tetragonal Al$_{4}$NPAs$_{2}$ (P-42m) was studied in PBEsol+SOC (remark: doubtful: it includes the strain energy of another functional's geometry), where its formation energy from the elements equals -0.53 eV per atom.

Within DFT-HSE06, cubic intermetallic Ti$_{2}$NbAu (Fm-3m) is found to have a formation energy from the elements of -0.18 eV per atom.

Within GAM, monoclinic AgIn$_{2}$NiBiSb (C2) is found to have a formation energy from the elements of 0.05 eV per atom.

orthorhombic intermetallic TaPt$_{2}$Cu (Pmmm) was studied in DFT-HSE06, where its formation energy from the elements equals -0.62 eV per atom.